Calculated properties

| formula | space group | method | result |
|---|---|---|---|
| tetragonal Li₂Sr₂Nb₃O₁₀ | I4/mmm, tetragonal | PBEsol+DMFT at 600 K | magnetic ions' share of the states at the poorer edge of the gap by DMFT, taken as 0 if there is no gap or a wide band sets it 0.00 % |
| ZrTiCo | Imma | r2SCAN | volume 16.1 Å³/atom |